interstitial Hf in amorphous Ta39Al14N47 (relaxed from the largest voids, mean over sites) was studied in RPBE on r2SCAN geometries (remark: the same calculation in r2SCAN missed its lab check; a learned potential made the glass; single hops understate the barrier to diffusion), where its lowest single-hop migration barrier equals 2.00 eV and its saddle-point solution energy of the lowest-barrier hop vs. bulk Hf equals 2.18 eV.
interstitial Si in amorphous Ru72B28 (relaxed from the largest voids, mean over sites) was studied in RPBE on r2SCAN geometries (remark: the same calculation in r2SCAN missed its lab check; a learned potential made the glass; single hops understate the barrier to diffusion), where its lowest single-hop migration barrier equals 1.12 eV.
an extra Y atom in amorphous Ni50Ta50 (relaxed from the largest voids, mean over sites) was studied in PBEsol on r2SCAN geometries (remark: the same calculation in r2SCAN missed its lab check; a learned potential made the glass; other atoms move most in some hops; single hops understate the barrier to diffusion), where its lowest single-hop migration barrier equals 1.89 eV.
an extra B atom in amorphous Ta50C25N25 (relaxed from the largest voids, mean over sites) was studied in PBEsol on r2SCAN geometries (remark: the same calculation in r2SCAN missed its lab check; a learned potential made the glass; single hops understate the barrier to diffusion), where its lowest single-hop migration barrier equals 1.06 eV and its saddle-point solution energy of the lowest-barrier hop vs. bulk B equals 0.79 eV.